Simulation summary

Task: estimate the HSE06 ΔSCF on r²SCAN geometries result for a metal with a share of the trapped electrons at an O vacancy holding one H (charge -1; with two electrons trapped on metals) in amorphous InGaZnO4 of low density (5.24 g/cm³) (remark: not checked against measurements; a learned potential made the glass; some sites may ionize in a larger cell; some sites include a lasting rearrangement of the glass; most sites are probably less stable than at charge +1).
Answer: 1-standard-deviation spread of the In 3d XPS chemical shift over the 23 sites at which that atom is indium 0.44 eV